Computed values

When the niobium tungsten molybdenum sulfide NbWMo2S8 [Cm, No. 8] (at 3 GPa) is calculated with PBE+D3(BJ), the mean atomic volume is 16.8 Å3/atom.
We ran PBEsol on Cd2PI [R3m, No. 160] (+3% uniaxial strain along [1-100]) and found that its mean transverse strain ε_trans is -0.975 %.
When the zinc gallium aluminum oxide ZnGaAlO4 [Imma, No. 74] (+1.2% biaxial strain in the (001) plane) is calculated with SevenNet-l3i5 (machine-learned potential), the mean atomic volume is 10.4 Å3/atom.
When the sodium lithium hydride NaLi2H3 [P-3m1, No. 164] (-2% uniaxial strain along [11-20]) is calculated with PBEsol, the static εr is 12.2.